First-principles data

Within r2SCAN+rVV10//rev-vdW-DF2, the reaction Co(iPr-amd)2(g) + 3 SiH2I2(g) → CoSi2(s) + 2 HiPr-amd(g) + SiI2(g) + 4 HI(g) (HiPr-amd: N,N'-diisopropylacetamidine, iPr-amd: N,N'-diisopropylacetamidinate) (remark: this method missed its lab check, putting depositions too far uphill) is found to have an E_elec(products) − E_elec(reactants) of 1.40 eV, a reaction Gibbs energy at 200 °C with all gaseous species at partial pressures of 1 bar of -0.67 eV, a reaction Gibbs energy at 300 °C with all gaseous species at partial pressures of 1 bar of -1.08 eV and a reaction Gibbs energy at 400 °C with all gaseous species at partial pressures of 1 bar of -1.50 eV.

the reaction Ti(N(CH3)2)3Cp(g) + 1/2 Si2H6(g) → TiSi(s) + 3 CH3NCH2(g) + 5/2 C2H4(g) + 1/2 H2(g) was studied in rev-vdW-DF2 (remark: this method missed its lab check, putting depositions too far uphill), where its E_elec(products) − E_elec(reactants) equals 4.03 eV, its reaction Gibbs energy at 200 °C with all gaseous species at partial pressures of 1 bar equals 0.44 eV, its reaction Gibbs energy at 300 °C with all gaseous species at partial pressures of 1 bar equals -0.26 eV and its reaction Gibbs energy at 400 °C with all gaseous species at partial pressures of 1 bar equals -0.95 eV.

Within rev-vdW-DF2, the reaction Ni(s) + N2O(g) → NiO(s) + N2(g) (remark: not checked against measurements) is found to have an E_elec(products) − E_elec(reactants) of -1.77 eV, a reaction Gibbs energy at 200 °C with all gaseous species at partial pressures of 1 bar of -1.77 eV, a reaction Gibbs energy at 300 °C with all gaseous species at partial pressures of 1 bar of -1.76 eV and a reaction Gibbs energy at 400 °C with all gaseous species at partial pressures of 1 bar of -1.76 eV.

Within optB88-vdW//rev-vdW-DF2, the reaction 7/2 [Al(N(CH3)2)3]2(g) + [NiCl2]2(g) → Ni2Al3(s) + 4 Al(N(CH3)2)2Cl(g) + 13 CH3NCH2(g) + 13/2 H2(g) (remark: this method missed its lab check, putting depositions too far uphill) is found to have an E_elec(products) − E_elec(reactants) of 17.08 eV, a reaction Gibbs energy at 200 °C with all gaseous species at partial pressures of 1 bar of 0.22 eV, a reaction Gibbs energy at 300 °C with all gaseous species at partial pressures of 1 bar of -2.77 eV and a reaction Gibbs energy at 400 °C with all gaseous species at partial pressures of 1 bar of -5.76 eV.

Within rev-vdW-DF2, the reaction 3/2 [Al(N(CH3)2)3]2(g) + Ni(CH2CHCH2)Cp(g) → NiAl(s) + Al(N(CH3)2)2Cp(g) + Al(CH2CHCH2)(N(CH3)2)2(g) + 5 CH3NCH2(g) + 5/2 H2(g) (remark: this method missed its lab check, putting depositions too far uphill) is found to have an E_elec(products) − E_elec(reactants) of 8.23 eV, a reaction Gibbs energy at 200 °C with all gaseous species at partial pressures of 1 bar of 1.66 eV, a reaction Gibbs energy at 300 °C with all gaseous species at partial pressures of 1 bar of 0.49 eV and a reaction Gibbs energy at 400 °C with all gaseous species at partial pressures of 1 bar of -0.68 eV.

Within rev-vdW-DF2, the reaction MoO2Br2(g) + 5/3 BH3(g) → Mo(s) + 2/3 BBr3(g) + BH2OH(g) + H2O(g) (remark: this method missed its lab check, putting depositions too far uphill) is found to have an E_elec(products) − E_elec(reactants) of -2.20 eV, a reaction Gibbs energy at 200 °C with all gaseous species at partial pressures of 1 bar of -1.89 eV, a reaction Gibbs energy at 300 °C with all gaseous species at partial pressures of 1 bar of -1.88 eV and a reaction Gibbs energy at 400 °C with all gaseous species at partial pressures of 1 bar of -1.86 eV.

Within optB88-vdW//rev-vdW-DF2, the reaction WOF4(g) + 2/3 CH3CH2OH(g) → W(s) + 1/3 CO2(g) + CO(g) + 4 HF(g) (remark: this method missed its lab check, putting depositions too far uphill) is found to have an E_elec(products) − E_elec(reactants) of 4.67 eV, a reaction Gibbs energy at 200 °C with all gaseous species at partial pressures of 1 bar of 2.07 eV, a reaction Gibbs energy at 300 °C with all gaseous species at partial pressures of 1 bar of 1.57 eV and a reaction Gibbs energy at 400 °C with all gaseous species at partial pressures of 1 bar of 1.07 eV.

the reaction ZrBr4(g) + 3 Al(CH3)3(g) → ZrAl3(s) + 5/2 C2H6(g) + 4 CH3Br(g) was studied in optB88-vdW//rev-vdW-DF2 (remark: this method missed its lab check, putting depositions too far uphill), where its E_elec(products) − E_elec(reactants) equals 3.09 eV, its reaction Gibbs energy at 200 °C with all gaseous species at partial pressures of 1 bar equals 2.84 eV, its reaction Gibbs energy at 300 °C with all gaseous species at partial pressures of 1 bar equals 2.74 eV and its reaction Gibbs energy at 400 °C with all gaseous species at partial pressures of 1 bar equals 2.66 eV.